{"formula": "Ti5Si3", "sg": "P6_3/mcm", "case": "N bound to the Si vacancy, N adjacent to 4 Ti", "xc": "PBEsol on rescaled r²SCAN geometries", "remark": "not checked against measurements; a site further from the vacancy may bind it more", "vacancy trapping energy of interstitial nitrogen neglecting zero-point energy (positive when trapping is favorable) [eV]": -0.96, "N–vacancy binding energy (relative to interstitial N, positive for attraction, with r2SCAN ZPE correction) [eV]": -0.93}
{"formula": "RuTi", "sg": "Pm-3m", "case": "N bound to the Ru vacancy, N with 1 Ru and 4 Ti neighbors", "xc": "PBEsol on rescaled r²SCAN geometries", "remark": "not checked against measurements", "vacancy trapping energy of interstitial nitrogen neglecting zero-point energy (positive when trapping is favorable) [eV]": 1.70, "N–vacancy binding energy (relative to interstitial N, positive for attraction, with r2SCAN ZPE correction) [eV]": 1.69}
{"formula": "HfB2", "sg": "P6/mmm", "case": "N trapped at a vacancy of Hf, N next to 2 B", "xc": "DFT-r2SCAN", "remark": "not checked against measurements", "vacancy trapping energy of interstitial nitrogen neglecting zero-point energy (positive when trapping is favorable) [eV]": 1.02, "E_bind(N_i–vacancy) incl. ZPE (attraction positive) [eV]": 1.04}